orthorhombic Y2TiO5 in Pnma, F on O's site, site 4c at 0.49 0.25 0.11, in the growth that favours it most; r2SCAN with HSE06 band edges (remark: further charges may be stable); defect formation energy E^f for a mid-gap Fermi level -1.13 eV
In3AsSe6 in P-1, N on Se's site, site 2i at 0.29 0.34 0.86, in the growth that favours it most; r2SCAN+rVV10 with HSE06 band edges (remark: further charges may be stable); defect formation energy E^f for a mid-gap Fermi level 2.82 eV